First-principles data

(0001)-oriented β-Si$_3$N$_4$ with 6.0 NH$_2$ and 6.0 NH surface species per nm², band of the skeletal bend at C bonded to three C and Ru (2 modes per cell) at the reacting site after the step Ru(dmbd)(CO)3 → Ru(dmbd)(CO)2* + CO (dmbd = 2,3-dimethylbutadiene), 1.5 nm² per periodic cell; rev-vdW-DF2 (remark: such values missed their lab check in r2SCAN+rVV10; the product may have lower forms); harmonic vibrational frequency (intensity-weighted average): 427 cm-1
a-SiO$_2$ surface at a coverage of 4.1 OH/nm², band of the antisymmetric deformation of CH3 bonded to Si (4 modes per cell) at the reacting site after the step O-H* + SiMe3(OEt) → O-SiMe2(OEt)* + CH4, 1.5 nm² per periodic cell; GGA-PBEsol (remark: such values missed their lab check in r2SCAN+rVV10; one small patch, and a learned potential made the glass; the product may have lower forms); harmonic vibrational frequency (intensity-weighted average): 1382 cm-1
clean (110) surface of molybdenum, band of the rock of CH3 bonded to N (the 2nd highest in wavenumber of 4 such; one mode per cell) at the reacting site before the step NMe2* → MeN=CH2* + H* (earlier: NMe2 is adsorbed alone), 1.1 nm² per periodic cell; rev-vdW-DF2 (remark: such values missed their lab check in r2SCAN+rVV10); vibrational frequency in the harmonic approximation: 1089 cm-1
(1$\bar{1}$02)-oriented α-Al$_2$O$_3$ with a hydroxylated surface (4.1 terminal and 4.1 bridging OH sites/nm²), band of the bend of OH bonded to three Al (the 3rd highest in wavenumber of 4 such; one mode per cell) at the reacting site after the step O-H* + HfCl4 → O-HfCl3* + HCl, 1.2 nm² per periodic cell; rev-vdW-DF2 (remark: such values missed their lab check in r2SCAN+rVV10; the product may have lower forms); vibrational frequency in the harmonic approximation: 927 cm-1
hexagonal GaN, In$_{Ga}$-Li$_{Ga}$ pair, charge -2, Cs symmetry, local vibrational mode: the highest of 9, mostly of atoms other than the defect's Li; HSE06 at r²SCAN's lattice (remark: may lie within the host's longitudinal optical band); vibrational frequency in the harmonic approximation: 775 cm-1
wurtzite OZn, N$_{O}$-Zn$_{i}$ pair, charge +1, C1 symmetry, further mode above the host's phonon bands: the 2nd highest of 2, largest on an O with 4 Zn as neighbours; r2SCAN meta-GGA; vibrational frequency in the harmonic approximation: 618 cm-1
Si(100)-2×1 saturated with one NH$_2$ and one H per dimer (NH$_2$ groups aligned on one side of the row), gain peak (mostly the antisymmetric C-H stretch of CH3 bonded to N; the higher in wavenumber of 2 such) in the infrared difference spectrum (after less before, reacting groups only, field normal to the surface, 20 cm-1 line width) of the step N-H* + Hf(NEtMe)4 → N-Hf(NEtMe)3* + HNEtMe, 1.2 nm² per periodic cell; r²SCAN+rVV10 (remark: the product may have lower forms); vibrational frequency in the harmonic approximation: 3081 cm-1
2H-MoS$_2$ (P6$_3$/mmc), O$_{S}$ defect, 2H polytype, at the measured lattice, charge 0, C3v symmetry, local vibrational mode: the 2nd highest of 3, 2-fold degenerate; RPBE (remark: may lie within the host's longitudinal optical band); vibrational frequency in the harmonic approximation: 472 cm-1
zinc-blende AlAs (F-43m), Be on Al's site next to Te on As's site, charge 0, C3v symmetry, local vibrational mode: the only one, 2-fold degenerate; PBEsol at r²SCAN's lattice; ω$_{harm}$ (64-site cell, 1 k-point): 511 cm-1
HfO2 (Pca21), interstitial O next to interstitial O, charge +2, at a 3-fold site of O, C1 symmetry, local vibrational mode: the 3rd highest of 3, mainly a stretch of O-O; HSE06 at r²SCAN's lattice (remark: its lab check passed, but had no case like this); vibrational frequency in the harmonic approximation: 990 cm-1
zinc-blende GaAs (F-43m), N on As's site next to a vacancy of Ga, charge -1, C3v symmetry, local vibrational mode: the highest of 2, 2-fold degenerate; RPBE at r²SCAN's lattice (remark: the ground state's spin is unsure; the cell may be too small); ω$_{harm}$ (64-site cell, 1 k-point): 592 cm-1
bare Ir(111), band of the bend of IrH bonded to 9 Ir (2 modes per cell) at the reacting site before the step Cl* + H* → HCl (earlier: HCl dissociates at a bond to H), 1.0 nm² cell; GGA-PBEsol (remark: such values missed their lab check in r2SCAN+rVV10); harmonic vibrational frequency (intensity-weighted average): 405 cm-1
cubic AsB, H$_{i}$ defect, charge 0, C3v symmetry, local vibrational mode: the 2nd highest of 4, 2-fold degenerate; HSE06 at r²SCAN's lattice (remark: may lie within the host's longitudinal optical band); ω$_{harm}$ (64-site cell, 1 k-point): 748 cm-1
cubic Y2O3 (Ia-3), Al on Y's site next to a vacancy of O, charge -2, C1 symmetry, local vibrational mode: the highest of 2, mainly a stretch of O-Al; r2SCAN meta-GGA (remark: its lab check passed, but had no case like this; may lie within the host's longitudinal optical band); vibrational frequency in the harmonic approximation: 652 cm-1; harmonic frequency ω with an O atom 1.83 Å away from the defect's Al labeled as ¹⁸O instead of ¹⁶O: 645 cm-1
3C-SiC (F-43m), B on Si's site next to B on Si's site, 3C polytype, charge -1, Cs symmetry, local vibrational mode: the 3rd highest of 4, mostly of atoms other than the defect's B and B, in a phonon gap; RPBE at r²SCAN's lattice (remark: its lab check passed, but had no case like this); vibrational frequency in the harmonic approximation: 706 cm-1
zincblende ZnS(110) surface with one H$_2$S adsorbed per surface Zn atom and 1/3 of the molecules dissociated to SH + H, band of the bend of SH bonded to three Zn (the lower in wavenumber of 2 such; one mode per cell) at the reacting site before the step S-H* + HfCl4 → S-HfCl3* + HCl, 1.2 nm² per periodic cell; rev-vdW-DF2; vibrational frequency in the harmonic approximation: 549 cm-1
amorphous InGaZnO4 with 6.9 OH per nm², band of the O-H stretch of weakly hydrogen-bonded OH bonded to two Zn (one mode per cell) at the reacting site after the step O-H* + HfCl4 → O-HfCl3* + HCl, 1.2 nm² cell; GGA-PBEsol (remark: such values missed their lab check in r2SCAN+rVV10; one small patch, and a learned potential made the glass; the product may have lower forms); vibrational frequency in the harmonic approximation: 3537 cm-1
CuAu-I ordered As$_2$GaIn, Si$_{Ga}$-Zn$_{Ga}$ pair, In and Ga in alternate (001) planes (the real alloy is mostly random), charge 0, Cs symmetry, local vibrational mode: the 3rd highest of 3; HSE06 at r²SCAN's lattice; ω$_{harm}$ (64-site cell, 1 k-point): 360 cm-1
zincblende GeSi, B$_{Ge}$-O$_{i}$ pair, an ordered alloy, charge -1, Cs symmetry, local vibrational mode: the highest of 11, shared by the defect's B and O; HSE06 at r²SCAN's lattice; ω$_{harm}$ (64-site cell, 1 k-point): 1224 cm-1
clean (0001) surface of ruthenium, band of the rock of CH3 bonded to Si (the lower in wavenumber of 2 such; 3 modes per cell) at the reacting site after the step SiMe3* → SiMe2* + Me* (earlier: SiMe3(NMe2) dissociates at its bond to NMe2), 1.0 nm² per periodic cell; GGA-PBEsol (remark: such values missed their lab check in r2SCAN+rVV10; the product may have lower forms); harmonic vibrational frequency (intensity-weighted average): 680 cm-1
HfO$_4$Zr (Pc), O$_{i}$-O$_{i}$ pair, polar orthorhombic phase, Hf and Zr in alternate (001) planes, charge +2, at a 3-fold site of O, C1 symmetry, local vibrational mode: the 3rd highest of 3, mainly a stretch of O-O; r2SCAN meta-GGA (remark: its lab check passed, but had no case like this; the structure may be metastable in r2SCAN); vibrational frequency in the harmonic approximation: 860 cm-1; ω$_{harm}$ (96-site cell, 1 k-point): 867 cm-1; ν̃_harm (¹⁶O → ¹⁸O at one nearby O and at the shortest-NN-distance O of the defect's 3): 837 cm-1; harmonic vibrational frequency with one ¹⁶O atom 1.48 Å from the defect's O replaced by ¹⁸O: 837 cm-1
clean (0001) surface of cobalt, band of the C-H stretch of CH bonded to two C (2 modes per cell) at the reacting site after the step aniline → NHPh* + H* (aniline dissociates at a bond to H), 0.8 nm² per periodic cell; rev-vdW-DF2 (remark: such values missed their lab check in r2SCAN+rVV10; the product may have lower forms); harmonic vibrational frequency (intensity-weighted average): 2989 cm-1
zincblende GaP (F$\bar{4}$3m), O$_{P}$ defect, charge +1, C3v symmetry, local vibrational mode: the highest of 2 found about its light atoms, 2-fold degenerate; HSE06 at r²SCAN's lattice (remark: may lie within the host's longitudinal optical band); ω$_{harm}$ (64-site cell, 1 k-point): 421 cm-1
diamond(111), with one H on each top C atom, band of the rock of CH3 bonded to N (mixed with the antisymmetric N-C stretch of CH3 bonded to N; the 3rd highest in wavenumber of 4 such; 6 modes per cell) at the reacting site after the step C-H* + Hf(NMe2)4 → C-Hf(NMe2)3* + HNMe2, 0.9 nm² cell; rev-vdW-DF2 (remark: the product may have lower forms); harmonic vibrational frequency (intensity-weighted average): 1045 cm-1